Formula & Space group & Theory & Calculated band gap [eV] \\
\hline
tetragonal LaPbAlTiO$_6$ & P4$_2$/mmc, no. 131 & DFT (PBEsol) & 2.18 \\